Computed values

At the PBEsol on HSE06 geometries level, Ga on Al's site next to Zn on Al's site in wurtzite AlN in P63mc (charge +1, spin 1, about Cs symmetry, nucleus: N with 3 Al at 1.91 Å and 1 Zn at 2.15 Å, with the most spin) shows an isotropic hyperfine parameter A_iso of ¹⁴N of 4.39 MHz, a ¹⁴N anisotropic hyperfine constant b (A∥ = a + 2b) of 7.63 MHz, a quadrupolar coupling constant C_Q for nitrogen-14 of 3.08 MHz and a net spin within the atom's Voronoi cell of 0.368 electrons. According to r2SCAN meta-GGA, an In atom (bonded to 6 O; 3.26 Å from the defect) at an O vacancy with one H 4.1 Å away (charge -1; as H on metal; the missing O was bonded to 1 In and 2 Ga; the metals nearest to the vacant site are In at 1.6 Å, In at 1.6 Å, In at 2.9 Å, In at 3.2 Å and Ga at 3.5 Å) in amorphous indium gallium oxide with an atomic In:Ga ratio of 2:1 (remark: such values missed their lab check, which had only other elements; a learned potential made the glass; metals trap two of the electrons, and in HSE06 such forms are almost never as stable as charge +1) has a QCC C_Q for In-115 of 243 MHz and an asymmetry parameter η of the electric field gradient tensor of 0.40. At the HSE06//r2SCAN+rVV10 level, the reaction 1/2 O2(g) → O(surface) on 4H-SiC(000-1) with one H per top C atom, after an uptake of 24.4 O nm⁻² (0.98 nm² cell) (remark: r2SCAN+rVV10 missed its lab check on metals; a rebuilt layer, which a real surface needn't reach; on the hexagonally stacked one of this polytype's two terraces) shows a coverage-averaged reaction energy, 0 → this coverage of -3.02 eV and an incremental reaction energy, averaged from 12.2 per nm² up to this coverage of -3.00 eV. According to r2SCAN+rVV10//rev-vdW-DF2, Rh(CH2CHCH2)2 on Rh(111) with 3.8 preadsorbed N atoms per nm² (1.57 nm² cell) (remark: the same calculation in rev-vdW-DF2 missed its lab check on clean surfaces; the clean surface was searched harder than the layer; the slab's lower magnetic state isn't used; the clean surface's cell may differ in width) has a weakening of adsorption relative to the clean surface (positive if weaker) of 0.23 eV.